DFT results

With PBE, we obtain for Sr<sub>2</sub>HfZrO<sub>6</sub> [Pmma, #51] (remark: doubtful) a m<sub>h</sub>* (harmonic average over directions) of 2.250 m0. Calculations on MgSO4 [Cmcm] with mBJ (remark: doubtful) yield a m<sub>h</sub>* (harmonic average over directions) of 2.586 m0. Calculations on wurtzite AlP with PBE+D4 yield a m<sub>h</sub>* (harmonic average over directions) of 0.446 m0, a G<sub>VRH</sub> of 47.20 GPa, a Young's modulus E in the Hill approximation of 120.0 GPa, an elastic tensor component C<sub>11</sub> of 157.2 GPa and an elastic tensor component C<sub>12</sub> of 60.38 GPa. With PBEsol, we obtain for CaLa2TiO6 [P21/c] (remark: doubtful) a m<sub>h</sub>* (harmonic average over directions) of 3.158 m0. With PBEsol, we obtain for NaLiBi<sub>2</sub>O<sub>6</sub> [R3, #146] (remark: doubtful) a m<sub>h</sub>* (harmonic average over directions) of 4.687 m0. Calculations on Al<sub>5</sub>B<sub>2</sub>P<sub>7</sub> [Imm2, #44] (+3% biaxial strain in the (001) plane, other dimensions held) with PBE yield a m<sub>h</sub>* (harmonic average over directions) of 0.297 m0. With r²SCAN, we obtain for W<sub>3</sub>MoO<sub>12</sub> [Cm, #8] (-1.2% uniaxial strain along [100]) (remark: doubtful) a m<sub>h</sub>* (harmonic average over directions) of 1.647 m0. With PBEsol, we obtain for ScBiAl2O6 [I-42m] a m<sub>h</sub>* (harmonic average over directions) of 1.022 m0. With r²SCAN, we obtain for Sn<sub>2</sub>SiS<sub>4</sub> [P2<sub>1</sub>/c, #14] (+4.5% uniaxial strain along [010]) a m<sub>h</sub>* (harmonic average over directions) of 2.151 m0. Calculations on LaAlO3 [Imma] (at 3 GPa) with PBE (remark: doubtful) yield a m<sub>h</sub>* (harmonic average over directions) of 1.562 m0. Calculations on cristobalite-like BPO<sub>4</sub> with GLLB-SC (remark: doubtful) yield a m<sub>h</sub>* (harmonic average over directions) of 2.940 m0. Calculations on ZrSiO4 [P4/nbm] (+4.5% shear strain between [100] and [001]) with PBE (remark: doubtful) yield a m<sub>h</sub>* (harmonic average over directions) of 1.950 m0. Calculations on BNbO<sub>4</sub> [I4<sub>1</sub>/amd, #141] with PBE yield a m<sub>h</sub>* (harmonic average over directions) of 1.903 m0. Experiment gives unstrained Sr2MnO4 (K2NiF4 type, I4/mmm) an ordered moment of 2.42 μB (for Mn, along c, neutron diffraction). With r²SCAN, we obtain for Sr2MnO4 [I4/mmm] (-2% uniaxial strain along [110]) a m<sub>h</sub>* (harmonic average over directions) of 1.952 m0, a largest local spin magnetic moment μ<sub>spin</sub> of 2.717 μ_B, an energy relative to the unstrained structure of 4.228 meV/atom and a uniaxial stress σ (positive in tension) of -5.130 GPa. Calculations on PbCaHf<sub>2</sub>O<sub>6</sub> [P4/mmm, #123] with PBE (remark: doubtful) yield a m<sub>h</sub>* (harmonic average over directions) of 1.582 m0. With GLLB-SC, we obtain for SnSi<sub>4</sub>Ge<sub>5</sub> [I-4, #82] (-1.6% uniaxial strain along [001]) a m<sub>h</sub>* (harmonic average over directions) of 0.156 m0.